Q: What does PBE0-D3(BJ)/SMD//B3LYP-D4 with no outer waters give for the aqueous conversion of [Sn(OH)(H2O)3]⁺ (distorted seesaw, singlet) to [Sn(OH)(H2O)4]⁺ (square pyramidal, singlet) (liquid water as the balancing species) (remark: not checked against measurements)?
A: The standard Gibbs energy change at 25 °C is 10.7 kJ/mol.